Simulation summary

Mg3MnO4 [Pmmm] by HISS → volume 9.6 Å³/atom